Compound, Symmetry, System, Functional, Remark, Smallest-magnitude principal value of the ¹⁷O hyperfine tensor [MHz], Intermediate-magnitude principal value of the ¹⁷O hyperfine tensor [MHz], Largest-magnitude principal value of the ¹⁷O hyperfine tensor [MHz], Core contribution to the ¹⁷O Fermi contact term [MHz]
corundum (Al2O3), -, "complex formed by a zirconium substitutional on aluminum and a silicon substitutional on aluminum, charge -1, spin 1/2, about C1 symmetry, nucleus: O with 1 Si at 1.75 Å and 3 Al at 1.87 to 2.13 Å, 3.58 Å from the atom with the most spin", HSE, this charge is never the stable one, -7.92, -8.25, -11.1, 0.34
monoclinic HfO2, P21/c, "C on O's site next to S on O's site, charge +1, spin 1/2, on the O site with 3 Hf at a mean 2.08 Å and the O site with 3 Hf at a mean 2.08 Å, about C1 symmetry, nucleus: O with 3 Hf at 2.04 to 2.27 Å, 2.71 Å from the atom with the most spin", HSE, -, -1.81, -1.95, -17.6, 4.10
m-ZrO2, -, "complex formed by a silicon substitutional on zirconium and an aluminum substitutional on zirconium, charge 0, spin 1/2, about C1 symmetry, nucleus: O with 1 Si at 1.64 Å, 1 Al at 2.00 Å and 1 Zr at 2.23 Å, 4.25 Å from the atom with the most spin", HSE, "a lower, rearranged state exists", 0.58, 0.69, -11.1, 3.15